cleavage of the Si–Ge bond by aqueous F⁻ in the Si(SiH₃)₂(OH)-GeH₃ cluster model of SiGe, explicit solvation by 3 further H2O, 1 mol dm⁻³ etchant, by an associative mechanism / LC-ωPBE-D3(BJ)/SMD//B3LYP-D4 (remark: this method missed its lab check; rough, as its top isn't a saddle; a lower path may exist; ωB97M-V's barriers for Ge and SiGe are far above those from measured etch rates) / activation free energy at 25 °C (largest rise from the reactants or any earlier minimum) 86.6 kJ mol⁻¹ / log10 of the Eyring rate constant per bond (s⁻¹) at 25 °C and 1 M etchant -2.4
RuAl [Pm-3m], Zn on Ru's site, rich limits set by the pure elements or spontaneous vacancies, ignoring other compounds / RPBE on r2SCAN geometries (remark: not checked against measurements) / defect formation energy of dissolved Zn, Ru-rich chemical potentials, bulk Zn reference 0.45 eV / defect formation energy of dissolved Zn, Al-rich chemical potentials, bulk Zn reference -0.82 eV
the gas-phase dissociation SiMe3(NEt2)⁺ → SiMe2(NEt2)⁺ + CH3 / ωB97M-V//ωB97X-D3(BJ) (remark: not checked against measurements) / ΔE_diss(0 K) 1.76 eV
bare Cu₂O(111) surface, ordered monolayer of the thiol C11H24OS (R-SH → RS* + H*, R = 11-hydroxyundecyl, H* on a surface anion), Γ = 3.23 molecules nm⁻², 1/cell / optB88-vdW on rev-vdW-DF2 geometries (remark: this kind of calculation missed its lab check; such changes were mostly too negative; a non-stoichiometric surface may be more stable; includes a rearrangement of the surface) / coating-induced work function change Δφ from the vacuum level shift under flat-band conditions -1.67 eV
AlAs [F4̄3m], interstitial-type Frank partial dislocation, Burgers vector b = 1/3⟨111⟩, dislocation line ∥ ⟨110⟩, stacking fault plane (111), most stable core found, periodic dipole array, core–core distance 19 Å / dielectric-dependent r2SCAN hybrid on r2SCAN geometries (remark: the same calculation in HSE06 missed its lab check; the cell has little or no gap, so it may not be converged) / highest occupied level relative to the bulk VBM, over both cores (bulk band gap 2.35 eV) 1.05 eV / energy of the lowest empty state with respect to the top of the bulk valence band, taken over both cores, at a bulk energy gap of 2.35 eV 1.58 eV
GaN [P6₃mc], B4 structure, uniaxial strain ε_zz with z ⊥ (101̄0), ε_xx = ε_yy = 0 / DFT-r2SCAN / elastic strain energy per atom under a tensile strain of 16.2% 263.4 meV atom⁻¹ / elastic strain energy per atom under a tensile strain of 18% 310.7 meV atom⁻¹ / elastic strain energy per atom under a tensile strain of 21% 379.3 meV atom⁻¹
reaction Ir(CH2CHCHCH2)Cp(g) + 7/2 H2(g) → Ir(s) + 9/2 C2H4(g) / r2SCAN+rVV10//rev-vdW-DF2 (remark: this method missed its lab check, putting depositions too far uphill) / reaction energy (electronic) -0.88 eV / Δ_rG at 200 °C, p_i = 1 bar for every gas -1.12 eV / Δ_rG at 300 °C, p_i = 1 bar for every gas -1.26 eV / Δ_rG at 400 °C, p_i = 1 bar for every gas -1.39 eV
short-circuited Pt(001)/PbTiO₃(001)/Pt(001) capacitor with a tetragonal P4mm film, 16 cation planes thick, ending in TiO2 below and PbO above, fcc Pt strained to fit the film, abrupt single-domain model, polarized away from the top interface / LDA on r2SCAN+rVV10 geometries (remark: the same calculation in HSE06 missed its lab check; a band edge is near the Fermi level in r2SCAN+rVV10, so carriers may spill into the film) / conduction-band offset from the electrode Fermi level (P away from the interface) 0.94 eV / electron injection barrier at the electrode to which the polarization points -0.09 eV / hole Schottky barrier height with polarization pointing away from the interface 0.65 eV / p-type Schottky barrier with polarisation pointing towards the interface 1.68 eV
SiH2(NHtBu)2 adsorbed on α-cristobalite SiO2(101) with 4.9 Si-CH3 per nm², coverage 0.61 per nm², intact / r2SCAN+rVV10 (remark: not checked against measurements) / E_ads (negative for stable adsorption) -0.51 eV
gaseous SiBr(NMe2), name: bromo(dimethylamido)silicon / ωB97M-V without VV10//ωB97X-D3(BJ) (remark: not checked against measurements) / mean static electronic polarisability 13.1 Å3
gaseous TaCl3(OH), name: trichloro(hydroxo)tantalum / ωB97M-V//ωB97X-D3(BJ) / proportion of Ta 5d character in the vertically ionised molecular orbital 65 % / proportion of Cl 3p character in the vertically ionised molecular orbital 19 % / proportion of Ta 6s character in the vertically ionised molecular orbital 6 % / fraction of the orbital vacated by vertical ionization not spanned by the occupied free-atom shells 6 % / root-mean-square radius of the orbital emptied on vertical ionisation 1.6 Å
polar o-ZrO₂ with 3.12% of the cations replaced by Ca and 1.56% of the O sites left vacant as compensation, ε_biax = -1%, (001) film, one Zr₃₁CaO₆₃ SQS, monodomain, axes: 1 long, 3 along P (P = 0 in fluorite) / DFT (LDA) (remark: not checked against measurements) / elastic stiffness constant C11 410 GPa / elastic stiffness constant C22 384 GPa / elastic stiffness constant C33 389 GPa / elastic stiffness constant C23 141 GPa / elastic stiffness constant C13 143 GPa / elastic stiffness constant C12 187 GPa
In-Ga-Zn oxide (amorphous, 1:3:6 metal atomic ratio), Zn atom (bonded to 5 O at 1.96 to 2.19 Å), quenched structure 4, no defects / LAK on r2SCAN geometries (remark: such values missed their lab check; a learned potential made the glass) / C_Q (e²qQ/h) of ⁶⁷Zn 22.1 MHz
amorphous InGaZnO₄ generated with a cooling rate of 270 K/ps, Zn atom (bonded to 4 O; to 5 O without the defect; 3.04 Å from the defect) at an O vacancy holding two H (charge 0; as two H on metals; the missing O was bonded to 1 In, 1 Ga and 2 Zn; nearest metals Ga at 1.9 Å, Zn at 2.1 Å, Zn at 3.1 Å, In at 3.3 Å and In at 3.4 Å) / DFT-r2SCAN (remark: such values missed their lab check; a learned potential made the glass; includes a lasting rearrangement of the glass) / C_Q (e²qQ/h) of ⁶⁷Zn 6.1 MHz / quadrupole asymmetry parameter η 0.25
CHCHCHCC(ads) → CHCHCC(ads) + CH(ads) on Al₃Ta(110) with Al termination / optB88-vdW//rev-vdW-DF2 (remark: not checked against measurements) / reaction energy relative to isolated adsorbed species, without coadsorbate interactions 0.44 eV
Langmuir–Hinshelwood step cyclo[C(C(CH₂)(CH₃))CHCHC(CH₃)CHCH](a) + O(a) → cyclo[C(C(CH₂)₂)CHCHC(CH₃)CHCH](a) + OH(a) over Ru(101̄5) / harmonic transition-state theory on rev-vdW-DF2 (remark: this method missed its lab check on barriers) / log10 k_fwd (s⁻¹ per site, unit coverages) at 200 °C -1.4 / log10 k_fwd (s⁻¹ per site, unit coverages) at 300 °C 1.1 / log10 k_fwd (s⁻¹ per site, unit coverages) at 400 °C 2.9 / log10 of the backward rate constant in site⁻¹ s⁻¹ at 300 °C and unit coverages 0.5
O-deficient, Sr-doped monoclinic ZrO₂ (P21/c), 3.12% of cation sites holding Sr and 1.56% of O sites empty for charge neutrality, polar-phase (001) in-plane lattice, ε_∥ = 0%, this phase in its lowest-energy epitaxial orientation, single quasirandom Zr₃₁SrO₆₃ supercell / r2SCAN+rVV10 / monoclinic angle β 98.4 deg / V/N_cation 35.00 Å3 / (σ_xx + σ_yy)/2 with z along the plane normal, tensile positive -0.9 GPa
polar o-ZrO₂ with 12.5% of the cations replaced by Ga and 3.12% of the O sites left vacant as compensation, (001) growth plane, 0% biaxial strain, disorder represented by a single quasi-random Zr₂₈Ga₄O₆₂ supercell / HSE06 on r2SCAN+rVV10 geometries (remark: not checked against measurements; the polar phase is strongly distorted) / theoretical band-gap energy (counting any defect levels) 5.4 eV
BF₂ on Pt(111) / r2SCAN+rVV10//rev-vdW-DF2 (remark: the same calculation in rev-vdW-DF2 missed its lab check) / reaction energy to form it from the gases HF, BH₃ and H₂ -4.13 eV
CH₃CHCH₃(ads) → CH₃CCH₃(ads) + H(ads) on CoSi(100) with mixed Co/Si termination / optB88-vdW//rev-vdW-DF2 (remark: not checked against measurements) / reaction energy relative to isolated adsorbed species, without coadsorbate interactions 0.37 eV
reactant complex of the gas-phase reaction Hf(N(CH3)2)4 + cyclo[NHSiH2NHSiH2] → Hf(cyclo[NSiH2NHSiH2])(N(CH3)2)3 + HN(CH3)2, singlet; second reactant: a molecular model of a silazane ring of two Si; surface modeled: silicon nitride / ωB97X-D3(BJ) / r(H–N) for the bond made in the reaction 2.72 Å / hydrogen-nitrogen bond order from Mayer analysis for the bond that the reaction forms 0.00
BH₂OC(CF₃)(CHC(CF₃)(O))* → BHOC(CF₃)(CHC(CF₃)(O))* + H* on Cu(111) / rev-vdW-DF2 / stretched B-H bond length in the TS geometry (bond breaking) 1.75 Å / abs(ν_imag) at the TS, rigid slab 662 cm^-1 / q_ads(TS), net Bader charge -1.16 e / change in forward activation energy on including zero-point energy -0.12 eV
reactant complex of the gas-phase oxidative addition CuCp + Si2H6 → Cu(SiH3)2Cp, multiplicity: singlet / ωB97X-D3(BJ) / bond length d_Si–Si of the cleaving bond 2.33 Å / MBO of the breaking Si–Si bond 0.91 / Cu···Si separation for the shorter bond made in the reaction 2.35 Å / Cu-Si Mayer index, shorter of the reaction's new bonds 0.55 / Cu–Si bond length (longer bond formed by the reaction) 3.18 Å / Cu-Si Mayer index, longer of the reaction's new bonds 0.06
bixbyite In2O3 [Ia-3], Mo on In's site, C2-symmetric In site, charge +3, no free-carrier scattering / HSE06 (partly with r2SCAN force constants) + T-matrix and Boltzmann transport (remark: the same calculation in r2SCAN missed its lab check on dopants that give free carriers; the defect's scattering is probably a little low) / lattice thermal conductivity κ_L (300 K, 1e17 defects/cm³) 12.8 W m-1 K-1 / lattice thermal conductivity (LTC) with 1 × 10^18 defects/cm^3 at T = 300 K 12.7 W m-1 K-1 / κ_lat(300 K) at a defect concentration of 1×10¹⁹ cm⁻³ 12.4 W m-1 K-1 / lattice thermal conductivity κ_L (300 K, 1e20 defects/cm³) 10.2 W m-1 K-1 / lattice thermal conductivity (LTC) with 1 × 10^21 defects/cm^3 at T = 300 K 5.82 W m-1 K-1